HfTiGe₂ (Amm2), (010) facet, 3.8 Å thick film by PBEsol -> density of states within about 0.2 eV of the Fermi level 1.124 states/eV per atom
HfZrN₂ (P4/mmm) by LDA -> density of states within about 0.2 eV of the Fermi level 0.319 states/eV per atom, mean Fermi velocity 9.857 10⁵ m/s
Ba₂PdO₃, (100) surface slab, thickness t ≈ 10 Å by r2SCAN -> density of states within about 0.2 eV of the Fermi level 0.252 states/eV per atom
YCuAs₂ (P4/nmm) by PBEsol -> density of states within about 0.2 eV of the Fermi level 0.254 states/eV per atom
Hf₄AgCu (C2/m), (100) facet, 11.3 Å thick film by LDA -> density of states within about 0.2 eV of the Fermi level 1.500 states/eV per atom
Si₂CGe (P3m1), (11-20) facet, 5.1 Å thick film by LDA -> density of states within about 0.2 eV of the Fermi level 0.442 states/eV per atom
NbMo (Cmmm) by PW91 -> density of states within about 0.2 eV of the Fermi level 0.608 states/eV per atom, mean Fermi velocity 7.888 10⁵ m/s
LaCu₂Ge₂ (I4/mmm), (100) facet, 8.5 Å thick film by r2SCAN -> density of states within about 0.2 eV of the Fermi level 0.484 states/eV per atom